Simulation summary

Compound & Space group & System & Functional & Remark & Result \\
\hline
gaseous YF & - & - & PBE0-D3(BJ) & - & dipole moment 1.88 D; HOMO level -4.76 eV; computed H-L gap 2.90 eV; vibrational zero-point energy 3.8 kJ/mol; S° at T = 298 K 232 J/(mol K); harmonic wavenumber of the strongest infrared band 633 cm⁻¹ \\
amorphous InGaZnO4 of low density (4.75 g/cm³) & - & Ga atom (bonded to 4 O at 1.81 to 1.89 Å) (the 3rd highest in coupling of 4 such), defect-free, quenched sample 8 & HSE06 on r2SCAN geometries & such values missed their lab check; a learned potential made the glass; the sign means little, as η is near 1 & C_Q (e²qQ/h) of ⁷¹Ga 10.1 MHz \\
O-site C with added F close to the a-Al2O3/a-InGaZnO4 interface & - & 1.2 Å into the a-InGaZnO4 from interface 1 & HSE06 & one site in one model; includes a wider rearrangement of the stack; a nearby site is lower; a lower state of another sort isn't counted; not checked against measurements & binding energy of F relative to a free F atom (positive if bound), charge state +3 before and after binding 5.27 eV; binding energy with respect to atomic F (positive = exothermic binding) at EF = EV of amorphous InGaZnO4 1.11 eV; fluorine binding energy (positive when bound, relative to the free atom) for a midgap Fermi level in amorphous InGaZnO4 2.42 eV; F binding energy with EF at the conduction band edge of a-InGaZnO4 (free-atom reference, positive = bound) 3.73 eV \\
ordered GeSe0.75S0.25 & P-1 & B_i center, ordered alloy & HSE06 & a lower state may be missing; this method missed its lab check & (3+/+) thermodynamic transition level above the valence band edge 0.35 eV; (3+/+) thermodynamic transition level below the conduction band edge 1.13 eV; (+/2−) thermodynamic transition level above the valence band edge 0.94 eV; (+/2−) thermodynamic transition level below the conduction band edge 0.54 eV; (2−/3−) thermodynamic transition level above the valence band edge 1.05 eV; (2−/3−) thermodynamic transition level below the conduction band edge 0.42 eV \\
gas-phase dissociation HfH(vinyl)3 → HfH(vinyl)2 + C2H3 & - & - & B2GP-PLYP-D3(BJ)//ωB97X-D3(BJ) & not checked against measurements & energy required to break the bond at T = 0 K 3.84 eV \\
hexafluorobutadiene adsorbed on hydroxylated anatase TiO2(001), with 4.7 terminal OH per nm² & - & intact molecule, surface coverage 0.78 nm^-2 & rev-vdW-DF2//r2SCAN+rVV10 & not checked against measurements; the real surface's reconstruction is left out & electronic adsorption energy ΔE_ads, exothermic negative -0.43 eV \\
zirconium atom replacing selenium in a free-standing 1T-ZrSe2 monolayer & - & - & HSE06 & depends on the cell's size; the carrier is lower when delocalised; the same atoms are lower as another defect; such values missed their lab check & (0/−) thermodynamic transition level above the valence band edge 1.35 eV; (0/−) thermodynamic transition level below the conduction band edge -0.14 eV; ε(0/-1) − E_vac -4.83 eV \\
bare C54-TiSi2(001) & - & C atom (bonded to H, 2 C and Ru; one of 4 alike) of intact adsorbed RuCp2, coverage 0.64 per nm² & r2SCAN ΔSCF on r2SCAN+rVV10 geometries & its lab check passed, but had no case like this; the thin slab distorts; the surface is metastable, as it has a lower form; partly dissociated, with a bond stretched by over 18% & carbon 1s electron binding energy below the Fermi level after calibration against a single experimental peak 284.87 eV \\